Simulation summary

Within transition-state theory on rev-vdW-DF2//r2SCAN+rVV10, the reaction MoO2Cl2 → MoO2Cl* + Cl* on TiN(100) (clean surface) (1.16 nm² supercell, gas pressure 10 Pa) (remark: this method missed its lab check on sticking probabilities; the product can fall back, so it assumes a further step that takes 1 s) is found to have a lg(r_net / s⁻¹) per site, competing pathways excluded, T = 150 °C of -6.9, a lg(r_net / s⁻¹) per site, competing pathways excluded, T = 250 °C of -5.5, a lg(r_net / s⁻¹) per site, competing pathways excluded, T = 350 °C of -4.6 and a lg(r_net / s⁻¹) per site, competing pathways excluded, T = 450 °C of -3.9.

Within transition-state theory on ωB97M-V//r2SCAN+rVV10, the reaction O-H* + Ru(EtCp)2 → O-Ru(EtCp)* + EtCpH (Ru(EtCp)2 = bis(ethylcyclopentadienyl)ruthenium) at a full inhibitor layer of HCOOH (bound by HCOOH + OH* → CHO2* + H2O; 4.1 per nm²), less one molecule per cell, on amorphous SiO2 with 4.1 OH per nm² (1.45 nm² cell, gas at 10 Pa) (remark: not checked against measurements; from a constrained structure, not a true saddle; one patch of a glass that a learned potential made; the slab has a lower form; with estimated vibrations) is found to have a lg(r_net / s⁻¹) per site, competing pathways excluded, T = 150 °C of -30.8, a lg(r_net / s⁻¹) per site, competing pathways excluded, T = 250 °C of -25.6 and a lg(r_net / s⁻¹) per site, competing pathways excluded, T = 350 °C of -22.0.

The reaction Ta(NMe2)5 → C10H29N5Ta* + H* (by C-H scission; Ta(NMe2)5 = pentakis(dimethylamido)tantalum) at a full inhibitor layer of aniline (bound by aniline → C6H6N* + ½ H2; 1.9 per nm²) on bare ruthenium(0001) (1.57 nm² supercell, gas pressure 10 Pa) was studied in transition-state theory on rev-vdW-DF2//r2SCAN+rVV10 (remark: not checked against measurements; a product has no bond to the surface, and might desorb; assumes that the H is carried off; with estimated vibrations), where its lg(r_net / s⁻¹) per site, competing pathways excluded, T = 150 °C equals -2.8, its lg(r_net / s⁻¹) per site, competing pathways excluded, T = 250 °C equals -3.5 and its lg(r_net / s⁻¹) per site, competing pathways excluded, T = 350 °C equals -3.9.

The reaction HfCp(NMe2)3 → Hf(C5H5)(NMe2)2* + NMe2* (HfCp(NMe2)3 = (cyclopentadienyl)tris(dimethylamido)hafnium) at a full inhibitor layer of diethyl sulfide (bound by Et2S → C4H9S* + ½ H2; 2.7 per nm²) on bare Cu(111) (1.48 nm² cell, gas at 10 Pa) was studied in transition-state theory on optB88-vdW//r2SCAN+rVV10 (remark: not checked against measurements; the inhibitors move aside, over an unknown barrier; the product can fall back, so it assumes a further step that takes 1 s; with estimated vibrations), where its lg(r_net / s⁻¹) per site, competing pathways excluded, T = 150 °C equals -35.7, its lg(r_net / s⁻¹) per site, competing pathways excluded, T = 250 °C equals -32.1 and its lg(r_net / s⁻¹) per site, competing pathways excluded, T = 350 °C equals -29.7.

Within transition-state theory on ωB97M-V//r2SCAN+rVV10, the reaction O-H* + MoO2Cl2 → O-MoO2Cl* + HCl at a full inhibitor layer of butyl(dimethylamino)dimethylsilane (bound by SiMe2(nBu)(NMe2) + H* → SiC6H15* + C2H7N; 2.7 per nm²) on non-crystalline Al2O3 with 7.2 surface OH groups per square nanometer (1.11 nm² supercell, gas pressure 10 Pa) (remark: not checked against measurements; one patch of a glass that a learned potential made; the slab has a lower form; with estimated vibrations) is found to have a lg(r_net / s⁻¹) per site, competing pathways excluded, T = 250 °C of -11.5, a lg(r_net / s⁻¹) per site, competing pathways excluded, T = 400 °C of -9.2 and a lg(r_net / s⁻¹) per site, competing pathways excluded, T = 550 °C of -7.7.

The reaction MoCl5 → MoCl4* + Cl* at a full inhibitor layer of (dimethylamino)trimethylsilane (bound by SiMe3(NMe2) + H* → SiC3H9* + C2H7N; 2.5 per nm²), less one molecule per cell, on non-crystalline HfO2 with 6.7 surface OH groups per square nanometer (1.19 nm² supercell, gas pressure 10 Pa) was studied in transition-state theory on rev-vdW-DF2//r2SCAN+rVV10 (remark: not checked against measurements; one patch of a glass that a learned potential made; the product can fall back, so it assumes a further step that takes 1 s; with estimated vibrations), where its lg(r_net / s⁻¹) per site, competing pathways excluded, T = 250 °C equals -9.2, its lg(r_net / s⁻¹) per site, competing pathways excluded, T = 400 °C equals -8.7 and its lg(r_net / s⁻¹) per site, competing pathways excluded, T = 550 °C equals -9.6.

The reaction Mo(PhEt)2 → Mo(PhEt)* + PhEt* (Mo(PhEt)2 = bis(ethylbenzene)molybdenum) at a full inhibitor layer of butanal (bound by butanal → C4H7O* + ½ H2; 5.9 per nm²), less one molecule per cell, on bare molybdenum(110) (1.54 nm² supercell, gas pressure 10 Pa) was studied in transition-state theory on r2SCAN+rVV10 (remark: not checked against measurements; a structure isn't fully relaxed; from a constrained structure, not a true saddle; the final products' energy is unknown; the inhibitors move aside, over an unknown barrier; with estimated vibrations), where its lg(r_net / s⁻¹) per site, competing pathways excluded, T = 150 °C equals -89.0, its lg(r_net / s⁻¹) per site, competing pathways excluded, T = 250 °C equals -72.2 and its lg(r_net / s⁻¹) per site, competing pathways excluded, T = 350 °C equals -60.8.

Within transition-state theory on r2SCAN+rVV10, the reaction Ru(tmm)(CO)3 → RuC7H6O3* (in which its C bonds to the surface's O; Ru(tmm)(CO)3 = tricarbonyl(trimethylenemethane)ruthenium) on hydroxylated m-ZrO2(-111), bridging OH coverage 4.5 nm⁻² (1.33 nm² supercell, gas pressure 10 Pa) (remark: this method missed its lab check on sticking probabilities; the product can fall back, so it assumes a further step that takes 1 s; with estimated vibrations) is found to have a lg(r_net / s⁻¹) per site, competing pathways excluded, T = 150 °C of -7.4, a lg(r_net / s⁻¹) per site, competing pathways excluded, T = 250 °C of -8.7, a lg(r_net / s⁻¹) per site, competing pathways excluded, T = 350 °C of -9.6 and a lg(r_net / s⁻¹) per site, competing pathways excluded, T = 450 °C of -10.2.

Within transition-state theory on HSE06-D3(BJ)//r2SCAN+rVV10, the reaction [C4H8O]* + Mo(CO)6 → [C4H8O]Mo(CO)5* + CO at a full inhibitor layer of butanal (bound by butanal → C4H8O*; 0.9 per nm²) on a-Si3N4 with an areal density of 4.3 per nm² for NH2 and 4.3 per nm² for NH (1.16 nm² supercell, gas pressure 10 Pa) (remark: not checked against measurements; a higher saddle may lie on the way; from a constrained structure, not a true saddle; its edge-sharing tetrahedra may be unusually reactive; one patch of a glass that a learned potential made; the separated products may be too high; the slab has a lower form; with estimated vibrations) is found to have a lg(r_net / s⁻¹) per site, competing pathways excluded, T = 150 °C of -24.6, a lg(r_net / s⁻¹) per site, competing pathways excluded, T = 250 °C of -19.9 and a lg(r_net / s⁻¹) per site, competing pathways excluded, T = 350 °C of -16.8.

The reaction O-H* + Mo(NtBu)2(NMe2)2 → O-Mo(NtBu)(NHtBu)(NMe2)2* (Mo(NtBu)2(NMe2)2 = bis(tert-butylimido)bis(dimethylamido)molybdenum) on amorphous WO3 with an OH density of 4.1 nm⁻², as a model of native W oxide (1.46 nm² supercell, gas pressure 10 Pa) was studied in transition-state theory on rev-vdW-DF2//r2SCAN+rVV10 (remark: this method missed its lab check on sticking probabilities; no saddle was found; one patch of a glass that a learned potential made; the product can fall back, so it assumes a further step that takes 1 s; with estimated vibrations), where its lg(r_net / s⁻¹) per site, competing pathways excluded, T = 150 °C equals 0.4, its lg(r_net / s⁻¹) per site, competing pathways excluded, T = 250 °C equals -3.1, its lg(r_net / s⁻¹) per site, competing pathways excluded, T = 350 °C equals -5.5 and its lg(r_net / s⁻¹) per site, competing pathways excluded, T = 450 °C equals -7.2.

Within transition-state theory on r2SCAN+rVV10, the reaction N-H* + Ru(EtCp)(dmpd) → N-Ru(dmpd)* + EtCpH (Ru(EtCp)(dmpd) = (2,4-dimethylpentadienyl)(ethylcyclopentadienyl)ruthenium) on AlN(0001) with 0.75 ML NH2 + 0.25 ML NH3 on the surface Al atoms (1.00 nm² supercell, gas pressure 10 Pa) (remark: this method missed its lab check on sticking probabilities; an upper limit; crowded by its periodic images; the polar slab has an unscreened field; with estimated vibrations) is found to have a lg(r_net / s⁻¹) per site, competing pathways excluded, T = 150 °C of -32.7, a lg(r_net / s⁻¹) per site, competing pathways excluded, T = 250 °C of -26.7, a lg(r_net / s⁻¹) per site, competing pathways excluded, T = 350 °C of -22.6 and a lg(r_net / s⁻¹) per site, competing pathways excluded, T = 450 °C of -19.6.

The reaction Mo(C6H6)2 → C12H11Mo* + H* (by C-H scission) at a full inhibitor layer of butanethiol (bound by BuSH → C4H9* + S* + ½ H2; 2.7 per nm²) on bare tungsten(110) (1.48 nm² supercell, gas pressure 10 Pa) was studied in transition-state theory on optB88-vdW//r2SCAN+rVV10 (remark: not checked against measurements; a structure isn't fully relaxed; assumes that the H is carried off; from a constrained structure, not a true saddle; the inhibitors move aside, over an unknown barrier; the top may be a constrained point on the way into the layer; the true top may be higher; with estimated vibrations), where its lg(r_net / s⁻¹) per site, competing pathways excluded, T = 150 °C equals -7.3, its lg(r_net / s⁻¹) per site, competing pathways excluded, T = 250 °C equals -6.0 and its lg(r_net / s⁻¹) per site, competing pathways excluded, T = 350 °C equals -5.1.

The reaction MoHOBr2* + H2 → MoH2Br2(OH)* on Si(100)-(2×1), with one H on each dimer atom, carrying the product of MoO2Br2 → MoOBr2(H)* + O* (with what it took from the surface in brackets) (1.18 nm² supercell, gas pressure 10 Pa) was studied in transition-state theory on rev-vdW-DF2//r2SCAN+rVV10 (remark: not checked against measurements; a higher saddle may lie on the way; the product can fall back, so it assumes a further step that takes 1 s; with estimated vibrations), where its lg(r_net / s⁻¹) per site, competing pathways excluded, T = 150 °C equals -19.4, its lg(r_net / s⁻¹) per site, competing pathways excluded, T = 250 °C equals -17.9, its lg(r_net / s⁻¹) per site, competing pathways excluded, T = 350 °C equals -16.9 and its lg(r_net / s⁻¹) per site, competing pathways excluded, T = 450 °C equals -16.2.

Within transition-state theory on optB88-vdW//r2SCAN+rVV10, the reaction O-H* + MoCl5 → O-MoCl4* + HCl on Cu2O(100) with 5.6 bridging OH per nm² (a model of copper's native oxide) (1.43 nm² cell, gas at 10 Pa) (remark: r2SCAN+rVV10 missed its lab check on sticking probabilities; a lower path may exist; an electron probably moves on adsorption; includes a rearrangement of the surface) is found to have a lg(r_net / s⁻¹) per site, competing pathways excluded, T = 150 °C of 4.2, a lg(r_net / s⁻¹) per site, competing pathways excluded, T = 250 °C of 4.1, a lg(r_net / s⁻¹) per site, competing pathways excluded, T = 350 °C of 4.1 and a lg(r_net / s⁻¹) per site, competing pathways excluded, T = 450 °C of 4.1.